Simulation summary

third intermediate in the aqueous cleavage of the Ti-O bond of Ti(OH)F2-OTi(OH)3 (a cluster model of TiO2) by H2O2 (keeping its O-O bond), 3 further explicit waters, etchant at 1 mol/L, a path on which the metal first binds the new group; at this point: with the bond whole and a new group other than water on the metal | B3LYP-D4/C-PCM | interatomic distance r(Ti-O) for the bond to the departing group: 1.909 angstrom
TS of H<sub>3</sub>O⁺-assisted aqueous acid hydrolysis of the Ti–O bond in the Ti(OH)<sub>2</sub>F–OTi(OH)<sub>3</sub> cluster model of TiO<sub>2</sub>, 3 further explicit waters, etchant at 1 mol/L, hydrolysis; at this point: Ti-O breaks | B3LYP-D4/C-PCM | interatomic distance r(Ti-O) for the bond to the departing group: 3.059 angstrom | imaginary frequency magnitude: 56 1/cm